When the reaction cyclo[CCCH2CH2CCHCH2CH2]* + O* → cyclo[CCCH2CH2CCCH2CH2]* + OH* on Ir(100) is calculated with optB88-vdW//rev-vdW-DF2 (remark: the same calculation in rev-vdW-DF2 missed its lab check), the Ea relative to separately adsorbed reactants is 1.18 eV.